crystal & symmetry & system & method & remark & result \\
\hline
WF$_{6}$ on the Si-terminated tetragonal WSi$_{2}$(112) surface at an initial W coverage of 18.5 atoms/nm² & - & slab cell with a surface area of 1.24 nm² & r²SCAN+rVV10//rev-vdW-DF2 & the same calculation in rev-vdW-DF2 missed its lab check on clean surfaces; an adsorbed state may be short-lived; it may split as it lands; the layer is metastable & E$_{ads}$ (negative if bound) -5.66 eV \\
SiIOC(CH$_{3}$)(CHC(CH$_{3}$)(O))(ads) → acac(ads) + SiI(ads) on NiSi(010) with Ni/Si termination (axes b < a < c) & - & acac: acetylacetonate & optB88-vdW//rev-vdW-DF2 & the same calculation in rev-vdW-DF2 missed its lab check & reaction barrier measured from the adsorbed reactant 0.02 eV \\
parallel bilayer of H-WTe2 on ZrS2 midway between AbC AbA and AbC BcB stacking & - & stacking notation starts at the bottom, capitals mark anions, common in-plane lattice imposed on the layers & rev-vdW-DF2 & not checked against measurements; rough, as the gap is nearly or fully closed; sensitive to the choice of valence shells & energy relative to AbC AbA stacking 26.77 meV per unit cell; interlayer distance between facing atomic planes 3.260 Å \\
monoclinic HfO2 & P21/c & Ca on Hf's site next to Ta on Hf's site, charge 0, spin 1/2, about C1 symmetry, nucleus: O with 2 Hf at 2.04 to 2.11 Å, 1 O at 2.12 Å and 1 Ca at 2.35 Å, with the most spin & HSE06 & this charge is never the stable one & smallest-magnitude principal value of the ¹⁷O hyperfine tensor 48.4 MHz; ¹⁷O A-tensor eigenvalue of intermediate magnitude 50.2 MHz; ¹⁷O HFC principal value A$_{ii}$ (greatest in magnitude) -239 MHz; A$_{iso}$^core(¹⁷O) 82.6 MHz \\
amorphous ternary oxide containing indium and gallium in a mole ratio of 1 to 2 & - & In atom (bonded to 5 O; 2.97 Å from the defect) at an O vacancy holding two H (charge +2; as one H on metal and a hydroxyl; the missing O was bonded to 2 In and 1 Ga; nearest metals Ga at 1.9 Å, In at 2.3 Å, In at 2.4 Å, In at 3.4 Å and Ga at 3.5 Å) & HSE06 on r²SCAN geometries & such values missed their lab check, which had only other elements; a learned potential made the glass; includes a lasting rearrangement of the glass & quadrupole coupling constant C_Q of ¹¹⁵In 303 MHz \\
an O vacancy with added H near the interface of Al2O3 on GaN(0001) & - & 1.1 Å into the amorphous Al2O3 from interface 1, the Ga face, (0001), of GaN against Al2O3 & HISS & one site in one model; a metastable level in HSE06; the passivant doesn't stay bonded at the defect; includes a wider rearrangement of the stack; the same calculation in HSE06 missed its lab check & E$_{t}$ − E$_{v}$ (+3/+2), GaN 2.79 eV; E$_{t}$ − E$_{v}$ (+2/+1), GaN 0.66 eV \\
cubic Sc2O3 & Ia-3 & Ti migration by the interstitial mechanism, path: the lowest for long-range travel, charge +2 & HSE06 & not checked against measurements & diffusion barrier 2.13 eV; ΔV$_{m}$ (> 0 if the migration barrier rises under compression) 2.6 Å^3 \\
O vacancy near an interface of the Hf$_{0.5}$Zr$_{0.5}$O$_{2}$/SiO$_{2}$/Si(001) stack & - & interface 4 (bottom Si(001) face against a-SiO$_{2}$), d = 1.0 Å into the SiO$_{2}$, site bonded to 2 Si atoms & HSE06 & one site in one model; one charge is only metastable; this method missed its lab check & energy of the +1/0 charge transition level above the valence-band maximum of silicon -1.01 eV; trap depth below the Si conduction band, +1/0 transition 2.14 eV; (+1/0) charge transition level above the VBM of amorphous Hf$_{0.5}$Zr$_{0.5}$O$_{2}$ 2.28 eV; conduction band minimum of amorphous Hf$_{0.5}$Zr$_{0.5}$O$_{2}$ minus the (+1/0) charge transition level 3.03 eV; (+1/0) charge transition level above the VBM of amorphous SiO$_{2}$ 2.78 eV; conduction band minimum of amorphous SiO$_{2}$ minus the (+1/0) charge transition level 4.69 eV \\
gaseous iodoethane (EtI) & - & C atom (bonded to 2 H, C and I), isolated molecular species & all-electron r²SCAN ΔSCF on r²SCAN+rVV10 geometries & - & ΔBE(C 1s) vs. gas-phase CH$_{4}$ (reference C bonded to 4 H) 0.79 eV \\
reaction SiH$_{2}$Cl$_{2}$* → SiHCl$_{2}$* + H* on Ru/Si-terminated CsCl-type RuSi(110) precovered with 7.2 Cl per nm² & - & slab cell with a surface area of 0.97 nm² & rev-vdW-DF2 & this method missed its lab check on clean surfaces' barriers; the surface itself rearranges & transition-state energy relative to the gas-phase reactant -0.24 eV; ΔΔE_TS (covered − clean, each vs. gas phase) 1.16 eV \\
amorphous ternary oxide containing indium and gallium in a mole ratio of 2 to 1 & - & random atom, no defects & LAK ΔSCF on r²SCAN geometries & not checked against measurements; a learned potential made the glass & mean O 1s binding energy of the 7 sites bound to 3 In minus that of all O atoms in the defect-free film -0.49 eV; mean O 1s binding-energy shift of the 18 sites coordinated by 3 In and 1 Ga, referenced to the mean for O in the defect-free film 0.07 eV; mean O 1s binding energy of the 12 sites bound to 4 In minus that of all O atoms in the defect-free film -0.09 eV; mean O 1s binding-energy shift of the 6 sites coordinated by 1 In and 2 Ga, referenced to the mean for O in the defect-free film 0.19 eV \\
Ga$_{2}$O$_{3}$ in the amorphous state & - & Ga atom (with a share of the trapped electrons; neighbours O at 1.88, 1.92 and 1.93 Å; nearest metal Ga at 2.78 Å; 1.42 Å from the defect) at an O vacancy (charge 0; the missing O was bonded to 3 Ga; nearest metals Ga at 1.4 Å, Ga at 1.7 Å, Ga at 2.5 Å, Ga at 3.3 Å and Ga at 3.4 Å) & r2SCAN & a learned potential made the glass & number of s electrons gained within the atom's sphere on introducing the defect 0.10 \\
InGaZnO$_{4}$ & P2/m & Li incorporated on the Zn sublattice paired with Zn on the Ga site, Ga and Zn ordered in rows, charge +1, spin 3/2, about C1 symmetry, nucleus: Zn with 5 O at 1.94 to 2.20 Å, part of the defect, 5.18 Å from the atom with the most spin & DD-PBE0 on HSE06 geometries & the sign means little, as η is near 1 & ⁶⁷Zn quadrupolar coupling constant C$_{Q}$ -16.9 MHz \\
dissociation of adsorbed RhH(CO)$_{4}$ into adsorbed Rh(CO)$_{4}$ and H on Rh(111) & - & - & r²SCAN+rVV10//rev-vdW-DF2 & the same calculation in rev-vdW-DF2 missed its lab check; a bond is so stretched that an adsorbate may be little more than its pieces; it probably has a faster way to split; the slab's lower magnetic state isn't used & reaction barrier measured from the adsorbed reactant 0.05 eV \\
amorphous SiO$_{2}$ bearing 4.1 OH groups per square nanometer & - & C atom (bonded to H, O and 2 C; one of 4 alike) of intact adsorbed Hf(OiPr)4, at a coverage of 0.34/nm² & r²SCAN ΔSCF on r²SCAN+rVV10 geometries & not checked against measurements; one small patch, and a learned potential made the glass; the surface is metastable, as it has a lower form; at best metastable, as a reacted form is lower & core-level C 1s binding-energy shift (relative to C bonded to H, O and 2 C in gaseous Hf(OiPr)4) -0.23 eV; initial-state part of the C 1s shift (relative to C bonded to H, O and 2 C in gaseous Hf(OiPr)4) 0.28 eV; final-state (screening) part of the C 1s shift (relative to C bonded to H, O and 2 C in gaseous Hf(OiPr)4) -0.51 eV \\
w-AlN & - & C incorporated on the N sublattice paired with Mg incorporated on the Al sublattice, lowest-energy configuration for each charge state & HSE06 & the pair may not be bound; not checked against measurements & formation energy change ΔE$_{form}$ at the VBM for defect charge -2 and a -1.5% hydrostatic change in cell volume 190 meV; formation energy change ΔE$_{form}$ at the VBM for defect charge -2 and a +1.5% hydrostatic change in cell volume -190 meV; change in defect formation energy at -2% biaxial strain in the (001) plane for charge state -2, with the Fermi level at the VBM 879 meV; change in defect formation energy at +2% biaxial strain in the (001) plane for charge state -2, with the Fermi level at the VBM -950 meV; E$_{form}$(ε = -1%) − E$_{form}$(ε = 0), uniaxial σ ∥ [100], q = -2, E$_{F}$ = E$_{V}$, lowest-energy orientation 169 meV; E$_{form}$(ε = +1%) − E$_{form}$(ε = 0), uniaxial σ ∥ [100], q = -2, E$_{F}$ = E$_{V}$, lowest-energy orientation -172 meV \\
the gas-phase dissociation AsCl2(OiPr) → AsCl2 + OiPr & - & - & ωB97M-V//ωB97X-D3(BJ) & not checked against measurements & energy required to break the bond at T = 0 K 3.24 eV \\
an O vacancy with added N near the interface of amorphous HfO2 on amorphous SiO2 & - & 2.7 Å into the amorphous HfO2 from interface 1 & r2SCAN & one site in one model; the glass itself may hold the carrier; the defect moves or rebonds away from this site; includes a wider rearrangement of the stack; the same calculation in HSE06 missed its lab check & (+4/+3) charge transition level above the VBM of amorphous HfO$_{2}$ 0.62 eV \\
amorphous ternary oxide containing gallium and zinc in a mole ratio of 1 to 2 & - & H atom (neighbours Zn at 1.60 Å (which has 3 O), Zn at 1.67 Å (3 O); nearest O at 2.58 and 2.85 Å) at interstitial H (charge -1; as H on metal; nearest metals Zn at 1.6 Å, Zn at 1.7 Å, Ga at 2.7 Å, Zn at 3.0 Å and Ga at 3.5 Å) & LAK on r²SCAN geometries & such values missed their lab check, which had only other elements; a learned potential made the glass; usually not the lowest form at this charge; includes a lasting rearrangement of the glass & ²H NMR quadrupolar coupling parameter C_Q 0.069 MHz; asymmetry parameter of the nuclear quadrupole interaction 0.59 \\
HF$_{2}$⁻ attack on a MoO$_{2}$(OH)-OMoO$_{2}$OH cluster representing MoO$_{3}$ with Mo–O bond rupture in aqueous medium & - & 1 explicit waters added, 1 mol/L etchant, incoming group attaches to the metal first & LC-ωPBE-D3(BJ)/SMD//B3LYP-D4 & this method missed its lab check; includes the metal's uptake of water; the metal may hold too few waters; with so few waters the separated reactants lie too high, so the etchant seems too reactive; forms with a further bridge, which can be much lower, were left out & G(product complex) − G(separated reactants) at 25 °C -32.8 kJ mol⁻¹ \\
gas-phase reaction Y(OMe)3 + H2O → Y(OH)(OMe)2 + MeOH & - & - & ωB97M-V//PBE0-D3(BJ) & not checked against measurements & ΔG (298 K, 1 bar) -2 kJ mol⁻¹; ΔG (500 K, 1 bar) -8 kJ mol⁻¹; ΔG (700 K, 1 bar) -14 kJ mol⁻¹ \\
reaction HI* → H* + I* on Ir(111) precovered with 1.9 (Cp) per nm² & - & slab cell with a surface area of 1.61 nm² & r²SCAN+rVV10//rev-vdW-DF2 & the same calculation in rev-vdW-DF2 missed its lab check on clean surfaces' barriers; the layer has a lower arrangement that the search missed; counts from the reactant's rearranged layer; the top may be too high, as its layer is in a higher form than the reactant's; the saddle is mainly another motion than the bond's breaking & activation barrier for the back reaction starting from separately adsorbed products 2.31 eV \\
Al substituted for Ni at the coincidence interface of bilayer graphene on Pnma NiSi(010) & - & a single solute atom per 1.13 nm², 4:21 in-plane cell ratio, misoriented by 12.6°, graphene strained 2.4%/1% & r²SCAN+rVV10 & not checked against measurements; an idealized interface, with no sites tried inside the graphene & free-surface segregation energy from a substitutional site in bulk NiSi (negative if bound) (solute on the graphene fracture surface) 0.78 eV \\
uncovered (110) face of molybdenum & - & surface Mo atom (bonded to 10 Mo, and to C and Ru of the adsorbate; 0.1 Å above the adsorbate-free surface's top heavy atom) beside intact adsorbed (benzene)(1,3-cyclohexadiene)ruthenium, at a coverage of 0.89/nm² & r²SCAN ΔSCF on r²SCAN+rVV10 geometries & its lab check passed, but had no case like this; partly dissociated, with a bond stretched by over 18% & Mo 3d5/2 BE (vs. E$_{F}$, one-point calibration to experiment) 227.89 eV; Mo 3d5/2 binding energy shift relative to the substrate peak -0.01 eV; initial-state contribution to the Mo 3d5/2 core-level shift relative to the substrate peak 0.04 eV; final-state contribution to the Mo 3d5/2 core-level shift relative to the substrate peak -0.05 eV \\
zinc-blende GaP & F-43m & Pt incorporated on the Ga sublattice & r²SCAN with HSE06 band edges & a charge may not be stable & lowest charge state that is stable -3 e \\
zinc-blende GaAs & F-43m & Se incorporated on the As sublattice paired with a H interstitial, charge 0, C3v symmetry, local vibrational mode: the highest of 2, mainly a stretch of Ga-H & r2SCAN & the neighbours' giving way would lower it by roughly 1% & anharmonic fundamental wavenumber without mode coupling 1656 1/cm; first-overtone band position including anharmonicity 3253 1/cm; anharmonic fundamental frequency with H replaced by D 1190 1/cm; anharmonicity-corrected H/D isotopic wavenumber ratio 1.392; relative frequency shift due to anharmonicity Δν$_{anh}$/ν$_{harm}$ -3.6 % \\
surface reaction C$_{2}$H$_{2}$_ads → CHC_ads + H_ads on CoSi$_{2}$(110), Co/Si termination & - & - & harmonic transition-state theory on r²SCAN+rVV10//rev-vdW-DF2 & the same calculation in rev-vdW-DF2 missed its lab check on barriers & log10(k$_{f}$/s⁻¹) at 200 °C -5.0; log10(k$_{f}$/s⁻¹) at 300 °C -1.8; log10(k$_{f}$/s⁻¹) at 400 °C 0.5; log10 of the site-normalized backward rate constant in s⁻¹ at unit coverages, 300 °C 5.3; log10 γ at 300 °C, γ = reaction probability per gas-surface collision 0.0 \\
ZB AlN containing 16.7% strontium and 16.7% titanium (cation basis) & - & 0 GPa, Al$_{32}$Sr$_{8}$Ti$_{8}$N$_{48}$ quasirandom supercell, single configuration & r²SCAN+rVV10 & - & cell volume per cation 24.12 Å^3 \\
zinc-blende SiC & - & Mo incorporated on the Si sublattice, 3C polytype, charge +1, spin 1/2, about D2d symmetry, nucleus: Si with 4 C at 1.88 to 1.89 Å, 4.36 Å from the atom with the most spin, mean of 4 alike & HSE06 & - & spin-up minus spin-down electron count in the atom's Voronoi cell 0.000 electrons \\
B–O bond scission by HF(aq) in the B(OH)$_{2}$-OSi(OH)$_{3}$ cluster model of borosilicate glass & - & no further explicit waters, etchant at 1 mol/L, associative path & PBE0-D3(BJ)/SMD//B3LYP-D4 & this method missed its lab check & Gibbs free energy of the reactant complex relative to the separated reactants at 25 °C 3.7 kJ mol⁻¹; ΔG of the first intermediate (adduct) vs. separated reactants at 25 °C 72.5 kJ mol⁻¹; Gibbs free energy of the second transition state (H transfer) relative to the separated reactants at 25 °C 88.1 kJ mol⁻¹; ΔG(IM2) relative to isolated reactants (adduct, T = 25 °C) 6.3 kJ mol⁻¹; ΔG(isolated reactants → TS3) at 25 °C with B-O bond breaking and H transfer in TS3 97.7 kJ mol⁻¹; G(product complex) − G(separated reactants) at 25 °C -9.0 kJ mol⁻¹ \\
aqueous [WO$_{2}$F$_{2}$(OH)$_{2}$]²⁻/³⁻ couple & - & - & ωB97M-V/SMD//B3LYP-D4 with no outer waters and a literature proton hydration energy & this method missed its lab check; the method's mean absolute error on like measurements is 0.49 V & E°_red (vs. SHE) -2.07 V \\
interstitial O atom in the vicinity of the a-Al$_{2}$O$_{3}$/a-InGaZn$_{4}$O$_{7}$ interface & - & 0.7 Å into the amorphous Al2O3 from interface 1, bonded to 1 Al + 3 Zn at charge +1, bonded to 1 Al + 1 Ga + 1 Zn at charge -2 & r2SCAN & one site in one model; a metastable level in HSE06; the glass itself may hold the carrier; the defect moves or rebonds away from this site; not converged with the cell's size; its depth differs with its charge; the same calculation in HSE06 missed its lab check & (+1/-1) charge transition level above the VBM of amorphous InGaZn$_{4}$O$_{7}$ 0.12 eV \\